Computed values

[rev-vdW-DF2] tin vacancy in free-standing single-layer 1T-SnS₂ (remark: the same atoms are lower as another defect; one charge is never the lowest in HSE06 (negative U); such values missed their lab check): transition level above valence band (+2/+1) = 0.05 eV, transition level below conduction band (+2/+1) = 1.43 eV, transition level relative to the vacuum level (+2/+1) = -6.89 eV, transition level above valence band (+1/0) = 0.28 eV, transition level below conduction band (+1/0) = 1.21 eV, transition level relative to the vacuum level (+1/0) = -6.67 eV
[PBEsol ΔSCF on r2SCAN+rVV10 geometries] dehydrated a-SiO₂ surface carrying free OH groups (1.4 per nm²) alongside strained, exposed Si atoms, Hf atom (in F2Hf; bonded to 2 F, and to 3 O of the surface) of reacted HfF4 (split into F2Hf (on O) and 2 × F (on Si)), surface concentration Γ = 0.69 nm⁻² (remark: its lab check passed, but had no case like this; one small patch, and a learned potential made the glass; the surface is metastable, as it has a lower form; its calibration, in a metal, may not carry over; other products may be lower; less sure for a transition metal in a compound): core-level Hf 4f7/2 binding energy (from the vacuum level of the adsorbate-free surface, calibrated to one measured line) = 22.77 eV
[r2SCAN] interstitial C segregated to the tetragonal WSi₂(110)/TiN(111) interface with N termination of the TiN, Γ = 1/0.71 atoms/nm², 4:9 interface supercell, twisted by 0.2°, TiN lattice strained 1.2% and 0.4% (remark: this method missed its lab check; an idealized interface, with no sites tried inside the TiN): Rice-Wang change in the work of separation per solute atom (negative if embrittling) (solute on the WSi2 fracture surface) = -0.37 eV, change in the work of separation per area (solute on the WSi2 fracture surface) = -0.08 J/m²
[HSE06 (partly with r2SCAN force constants) + T-matrix and Boltzmann transport] 4H-SiC, I(C) center, 4H structure, h site of the C sublattice, defect charge +3, 1 × 10^20 defects per cm³, scattering by free carriers omitted (remark: the same calculation in r2SCAN missed its lab check on dopants that give free carriers; the defect's scattering is probably a little low; from a small supercell, whose images affect the defect strongly): lattice thermal conductivity at 300 K (perpendicular to c) = 147 W/(m K), lattice thermal conductivity at 300 K (along c) = 132 W/(m K)